DFT results

TePCl in P3m1, #156 | r2SCAN+D3(BJ) | hole effective mass mh* harmonically averaged over directions 0.847 mₑ | Hill shear modulus 22.48 GPa | VRH-averaged elastic modulus E 55.72 GPa | stiffness matrix element C11 97.66 GPa | stiffness matrix element C12 21.98 GPa